aqueous [Ca(OH)(H2O)6]⁺, capped trigonal prismatic, singlet by B3LYP-D4/C-PCM with no outer waters → calcium–hydroxide bond length 2.269 Å, shortest Ca–O(water) distance 2.410 Å, longest Ca–OH2 bond length 2.686 Å